PBE gives B2 CuZn a density of states within about 0.4 eV of the Fermi energy of 0.251 states/eV per atom.

PBE gives Mn4ZnO8 (C2/m) (+0.8% biaxial strain in the (001) plane) a density of states within about 0.4 eV of the Fermi energy of 0.333 states/eV per atom, a spin polarisation near the Fermi level of 47.94 %, a maximum spin magnetic moment on a single atom of 3.418 μB, a total energy per atom referenced to zero strain of 1.125 meV per atom and an average in-plane stress (σ_xx + σ_yy)/2 (tensile > 0) of 2.239 GPa.

PBEsol predicts that TlTi5S8 (C2/m, monoclinic) has a density of states within about 0.4 eV of the Fermi energy of 0.570 states/eV per atom.

PBEsol+D3 gives ordered SnSSe0.5Te0.5 (P3m1, trigonal) (P3m1-ordered, unlike-pair fraction 30%) a density of states within about 0.4 eV of the Fermi energy of 0.253 states/eV per atom.

LDA predicts that W3TaS2Se6 (Pm, monoclinic) has a density of states within about 0.4 eV of the Fermi energy of 0.244 states/eV per atom.

r2SCAN+rVV10 gives ordered Sb2Se0.5S0.5 (P3m1, trigonal) (remark: doubtful) a density of states within about 0.4 eV of the Fermi energy of 0.425 states/eV per atom.

PBE predicts that TaW3O8 (Pmmm, orthorhombic) (biaxially strained by -1.5% in the (100) plane) has a density of states within about 0.4 eV of the Fermi energy of 0.412 states/eV per atom, a total energy per atom referenced to zero strain of 9.757 meV per atom and an average in-plane stress (σ_xx + σ_yy)/2 (tensile > 0) of -8.673 GPa.

PBE+D3(BJ) gives ReSTe (P-3m1, trigonal) a density of states within about 0.4 eV of the Fermi energy of 0.718 states/eV per atom.

PBE predicts that MgCd2Cu3O6 (P3m1) has a density of states within about 0.4 eV of the Fermi energy of 0.572 states/eV per atom, a spin polarisation near the Fermi level of -9.78 % and a maximum spin magnetic moment on a single atom of 0.183 μB.

PBE predicts that Hf4ZrW3C8 (Cm, monoclinic) (biaxially strained by +2.4% in the (001) plane) has a density of states within about 0.4 eV of the Fermi energy of 0.271 states/eV per atom.

PBE+D3(BJ) gives Hf3ReS8 (Pmm2, orthorhombic) a density of states within about 0.4 eV of the Fermi energy of 0.252 states/eV per atom.

LDA gives LiPdGaF6 (P-31c, trigonal) a density of states within about 0.4 eV of the Fermi energy of 0.558 states/eV per atom.

r2SCAN+rVV10 gives VReS3Se (P3m1, trigonal) (lattice parameters set to SnReS3Se values) a density of states within about 0.4 eV of the Fermi energy of 0.380 states/eV per atom, a spin polarisation near the Fermi level of 37.49 % and a maximum spin magnetic moment on a single atom of 1.268 μB.

optB86b-vdW predicts that Sc3Co2Ge3 (Cmcm) (+2% biaxial strain in the (001) plane, other dimensions held) has a density of states within about 0.4 eV of the Fermi energy of 0.716 states/eV per atom.

PBE+D3(BJ) predicts that NbMo3S8 (Imm2) (-0.8% uniaxial strain along [100]) (remark: doubtful) has a density of states within about 0.4 eV of the Fermi energy of 0.242 states/eV per atom.

r²SCAN gives PbRu3O8 (Cmmm) a density of states within about 0.4 eV of the Fermi energy of 0.589 states/eV per atom.